Au (Fm-3m, no. 225), impurity-diffusion jump of one indium atom into a neighboring gold vacancy, jump vector (0, 0.5, 0.5) in fractional coordinates, jump length 2.92 Å by LAK + a wind-force scattering model (remark: the same calculation in r2SCAN missed its lab check) → wind effective valence times resistivity, K, with the current parallel to the atomic jump (negative sign for a wind force along the electron flow) -186 micro-ohm cm